At the r2SCAN level, BaLaScZrO6 (space group Pc) shows a formation energy from the elements of -3.68 eV per atom. At the r2SCAN level, Pb3Y (space group I4/mmm) shows a formation energy from the elements of -0.34 eV per atom. Experimentally, Pb3Y (Pm-3m) has a formation enthalpy of -112.1 kJ/mol (direct isoperibol calorimetry). According to r2SCAN+rVV10, InGeSiAs (space group Pmn21) has a formation energy from the elements of -0.13 eV per atom. According to r2SCAN, PbTa2C (space group P63/mmc) has a formation energy from the elements of -0.23 eV per atom.